{"formula": "Hg(NO3)I", "sg": "#62", "xc": "HSE06", "calculated bandgap energy [eV]": 3.6}